DFT results

- SiO₂-on-silicon system with (110) substrate orientation, Si dangling bond (backed by three O) (charge 0; spin moment 1 μB; 4.3 Å into the amorphous SiO2 from the interface; nearest its centre are Si at 0.0 Å, O at 1.6 Å and O at 1.6 Å) in a stack: PBEsol on HSE06 geometries (remark: atoms' shifts narrowly missed their lab check; one small model of the interface) defect-induced initial-state Si 2p core-level shift for one atom 0.0 Å from the defect center 0.32 eV, defect-induced O 1s XPS binding energy shift in the initial-state approximation, averaged over 3 atoms located 1.6 Å from the center of the defect 0.11 eV, defect-induced initial-state Si 2p core-level shift for one atom 2.9 Å from the defect center 0.03 eV, defect-induced initial-state Si 2p core-level shift for one atom 3.0 Å from the defect center 0.02 eV, defect-induced initial-state Si 2p core-level shift for one atom 3.2 Å from the defect center 0.03 eV, defect-induced initial-state O 1s core-level shift for one atom 3.2 Å from the defect center 0.02 eV